Calculated properties

Compound & Case & Functional & Ionization potential (IP) [eV] \\
\hline
zirconia (ZrO$_{2}$) & (001)-oriented slab, about 8 Å thick, with Se for the outermost O & HSE06 & 6.32 \\